DFT results

Compound & Space group & Case & Functional & Result \\
\hline
Hg2GeSiAs4 & I-4 & -1% uniaxial strain along [001] & B1WC & strain energy 0.458 meV atom⁻¹; σ_uniaxial (tensile > 0) -0.552 GPa \\
rhombohedral As4B4InN & R3m, no. 160 & +2.4% equibiaxial strain in (10-10), other strain components zero & vdW-DF2 & strain energy 13.60 meV atom⁻¹; mean in-plane stress (negative in compression) 5.610 GPa \\
Sn2SiGe5 & Cm & +2% biaxial strain in the (001) plane & GFN1-xTB (tight binding) & strain energy 6.552 meV atom⁻¹; mean in-plane stress (negative in compression) 2.009 GPa \\
tetragonal Cl2FRb & P4/mmm, no. 123 & uniaxial strain ε = -0.5% along [100] & r²SCAN & strain energy 0.052 meV atom⁻¹; σ_uniaxial (tensile > 0) -0.124 GPa \\
InGa3Te3Se & P3m1 & +1.5% biaxial strain in the (0001) plane & PET-OMat-S+D3(BJ) (machine-learned potential) & strain energy 3.405 meV atom⁻¹; mean in-plane stress (negative in compression) 1.193 GPa \\
monoclinic S2Sb & C2/m, no. 12 & +1% equibiaxial strain in (001), other strain components zero & LDA & strain energy 1.421 meV atom⁻¹; mean in-plane stress (negative in compression) 1.009 GPa \\
CuGa2AsS2 & I-4m2 & +2% uniaxial strain along [100] & r²SCAN & strain energy 2.663 meV atom⁻¹; σ_uniaxial (tensile > 0) 2.163 GPa \\
tetragonal Br3ClF4Rb2Sc2 & I4mm, no. 107 & under biaxial strain of -1.5% in the (001) plane & PBEsol & strain energy 4.528 meV atom⁻¹; mean in-plane stress (negative in compression) -2.061 GPa \\
triclinic AgAuBr2Cl2 & P-1, no. 2 & -4.5% equibiaxial strain in (001), other strain components zero & PET-MAD-S 1.6+D3(BJ) (machine-learned potential) & strain energy 15.42 meV atom⁻¹; mean in-plane stress (negative in compression) -2.435 GPa \\
monoclinic Cl2Sn & C2/m, no. 12 & under biaxial strain of +1.2% in the (100) plane & LDA & strain energy 0.454 meV atom⁻¹; mean in-plane stress (negative in compression) 0.248 GPa \\
B2 AlRh & - & under biaxial strain of -2% in the (110) plane & CHGNet 0.3.0 (machine-learned potential) & strain energy 7.740 meV atom⁻¹; mean in-plane stress (negative in compression) -4.828 GPa \\
open-framework Si (Si24) & Cmcm & -0.5% biaxial strain in the (010) plane & SevenNet-0 (machine-learned potential) & strain energy 0.395 meV atom⁻¹; mean in-plane stress (negative in compression) -0.567 GPa \\
tetragonal CuN2P & I-42d, no. 122 & under biaxial strain of -0.8% in the (110) plane & PBEsol & strain energy 1.670 meV atom⁻¹; mean in-plane stress (negative in compression) -3.560 GPa \\
Ge3Ga3Sb3SeS2 & P31m & +2% uniaxial strain along [11-20] & rVV10 & strain energy 2.021 meV atom⁻¹; σ_uniaxial (tensile > 0) 1.187 GPa \\
YAP (AlO3Y) & - & -2.4% equibiaxial strain in (001), other strain components zero & r²SCAN & strain energy 18.34 meV atom⁻¹; mean in-plane stress (negative in compression) -12.65 GPa \\
ceria (CeO2) & Fm-3m, no. 225 & uniaxial strain ε = +1.6% along [110] & r²SCAN & strain energy 1.595 meV atom⁻¹; σ_uniaxial (tensile > 0) 2.652 GPa \\
trigonal Ga3InPSb3 & P3m1, no. 156 & uniaxial strain ε = -1% along [1-100] & PET-OMAD-S (machine-learned potential) & strain energy 0.517 meV atom⁻¹; σ_uniaxial (tensile > 0) -0.592 GPa \\
rhombohedral As2Ga7P3Sb2 & R3m, no. 160 & shear strain of +2.4% between the [11-20] and [0001] directions & r²SCAN & strain energy 1.658 meV atom⁻¹; shear stress 0.951 GPa \\
tetragonal Cu2GaInTe4 & I-4, no. 82 & under biaxial strain of +2.25% in the (110) plane & PBEsol & strain energy 8.529 meV atom⁻¹; mean in-plane stress (negative in compression) 2.100 GPa \\
trigonal Pb2S2SnTe & P-3m1, no. 164 & uniaxial strain ε = +2.4% along [0001] & PET-OMAD-S (machine-learned potential) & strain energy 1.961 meV atom⁻¹; σ_uniaxial (tensile > 0) 0.970 GPa \\
tetragonal Cl4CsGeRb & I4mm, no. 107 & uniaxial strain ε = -1% along [110] & LDA & strain energy 0.258 meV atom⁻¹; σ_uniaxial (tensile > 0) -0.281 GPa \\
tetragonal AuMgSe4Zn2 & I-42m, no. 121 & under biaxial strain of +1.2% in the (001) plane & PET-OMAD-S (machine-learned potential) & strain energy 0.799 meV atom⁻¹; mean in-plane stress (negative in compression) 0.448 GPa \\
cubic PdSn2 & Fm-3m, no. 225 & uniaxial strain ε = -3% along [001] & PET-OMAD-S (machine-learned potential) & strain energy 4.162 meV atom⁻¹; σ_uniaxial (tensile > 0) -2.076 GPa \\
SrCuGe & P63/mmc & -0.8% biaxial strain in the (11-20) plane & PET-MAD-S 1.6 (machine-learned potential) & strain energy 0.874 meV atom⁻¹; mean in-plane stress (negative in compression) -0.766 GPa \\
rhombohedral Be3HgS3Se & R3m, no. 160 & uniaxial strain ε = +2% along [11-20] & PET-MAD-S 1.6+D3(BJ) (machine-learned potential) & strain energy 2.089 meV atom⁻¹; σ_uniaxial (tensile > 0) 1.949 GPa \\
tetragonal Br4I2K2LiSc & I4/m, no. 87 & under biaxial strain of -0.75% in the (110) plane & PBEsol & strain energy 0.401 meV atom⁻¹; mean in-plane stress (negative in compression) -0.282 GPa \\
zinc blende HgTe & - & under biaxial strain of +1% in the (110) plane & r2SCAN+D3(BJ)+SOC & strain energy 1.421 meV atom⁻¹; mean in-plane stress (negative in compression) 0.669 GPa \\
hexagonal CdCl3Rb & P63/mmc, no. 194 & under biaxial strain of +1.5% in the (10-10) plane & r2SCAN+D3(BJ)-ATM+SOC & strain energy 1.513 meV atom⁻¹; mean in-plane stress (negative in compression) 0.550 GPa \\
hexagonal CaH6LuNa & P-6, no. 174 & under biaxial strain of -1.5% in the (0001) plane & r²SCAN & strain energy 1.830 meV atom⁻¹; mean in-plane stress (negative in compression) -1.860 GPa \\
trigonal Si3Sn & P-3m1, no. 164 & uniaxial strain ε = +4.5% along [0001] & MS0 & strain energy 23.73 meV atom⁻¹; σ_uniaxial (tensile > 0) 7.462 GPa \\
β-Mg2Si & - & under biaxial strain of +2% in the (111) plane & PBEsol & strain energy 6.650 meV atom⁻¹; mean in-plane stress (negative in compression) 2.443 GPa \\
wurtz-stannite Ag2CdS4Si & - & shear strain of +2.4% between the [010] and [100] directions & PBEsol & strain energy 0.614 meV atom⁻¹; shear stress 0.381 GPa \\